DFT results

InGa4As2N2Sb (Cm, monoclinic)
functional: HSE12
theoretical bandgap: 0.00 eV

SiGe (P-6m2, hexagonal)
functional: GGA-PBEsol
theoretical bandgap: 0.34 eV
measured: Si0.5Ge0.5 (alloy, amorphous): optical gap = 1.45 eV (film, hydrogenated a-Si,Ge:H, about 50 at.% Ge, glow discharge, Tauc plot)